{"compound": "HfTi7V16O56", "space_group": "R-3", "method": "r2SCAN meta-GGA", "shear modulus [GPa]": 38, "Young's modulus [GPa]": 71}
{"compound": "C6O2F4", "space_group": "No. 14", "method": "r2SCAN+rVV10", "depth of the self-trapped hole's level [eV]": 0.68, "hole self-trapping energy [eV]": 0.293}
{"compound": "RuSi2", "space_group": "No. 64", "system": "Li in an interstitial position (Li_i)", "method": "r2SCAN meta-GGA", "remark": "may include the filling of a band", "binding energy of one added Li atom [eV]": -1.26, "voltage for one added Li atom [V]": -1.26}
{"compound": "Fe3Pd8(1 7 0) surface", "space_group": "No. 65", "method": "r2SCAN meta-GGA", "surface energy [J/m²]": 1.92}
{"compound": "Ta6MoFe", "space_group": "No. 139", "method": "r2SCAN meta-GGA", "shear modulus [GPa]": 82, "Young's modulus [GPa]": 217}
{"compound": "ordered Mg0.2Zn0.8Se", "space_group": "No. 82", "method": "r2SCAN meta-GGA", "bulk modulus [GPa]": 62}
{"compound": "infinite-layer SrCuO2", "method": "r2SCAN+U", "shear modulus [GPa]": 74, "Young's modulus [GPa]": 185}
{"compound": "HfGeO4", "space_group": "No. 141", "method": "HSE06 hybrid DFT", "calculated band gap [eV]": 6.29}